DFT results

Calculations on orthorhombic PbSi₄C₅ (Imm2, No. 44) with AK13 yield an electron effective mass of 0.42 m_e. With optPBE-vdW, we obtain for rhombohedral NaAuICl (R3m, No. 160) an electron effective mass of 0.44 m_e. With r2SCAN+D3(BJ), we obtain for tetragonal Mg₂CdZnSe₄ (I4̄2m, No. 121) an electron effective mass of 0.17 m_e. Calculations on LiLuTe2 (R-3m) with DFT-r2SCAN yield an electron effective mass of 0.39 m_e. With DFT-HSE06, we obtain for orthorhombic Li₂GeSe₃ (Imm2, No. 44) an electron effective mass of 0.35 m_e. Calculations on Au2HgSiS3Te (Cm) with r2SCAN+D3(BJ)-ATM (remark: doubtful: it relaxed to a cell whose proportions differ from the given one's by over 8%) yield an electron effective mass of 0.40 m_e. With DFT-r2SCAN, we obtain for monoclinic Lu₂S₂O₆ClF (Pm, No. 6) (remark: doubtful) an electron effective mass of 1.27 m_e. Calculations on trigonal RbScSe₂ (P3̄m1, No. 164) with TASK yield an electron effective mass of 0.89 m_e.